DFT results

r²SCAN+rVV10 gives monoclinic AlBN2 [Pm, no. 6] a shortest center-to-vertex distance in the B coordination polyhedron of 1.370 Å and a longest B–neighbour distance in the first coordination sphere of 1.370 Å.

r2SCAN gives monoclinic BaSrMgB2S6 [Cm, no. 8] a shortest center-to-vertex distance in the B coordination polyhedron of 1.799 Å and a longest B–neighbour distance in the first coordination sphere of 1.829 Å.

r2SCAN gives monoclinic Mg2BN2Br [C2/c, no. 15] a shortest center-to-vertex distance in the B coordination polyhedron of 1.336 Å and a longest B–neighbour distance in the first coordination sphere of 1.336 Å.